Computed values

B2CoLa2NiRh4 in I4/mmm, no. 139 by DFT (PBEsol) (remark: without LO-TO splitting) → maximum zone-center phonon frequency (no LO-TO splitting) 629 cm^-1
Cu7Co in Fm-3m, on the lattice of Rh7Co by HSE06 hybrid DFT (remark: without LO-TO splitting) → maximum zone-center phonon frequency (no LO-TO splitting) 192 cm^-1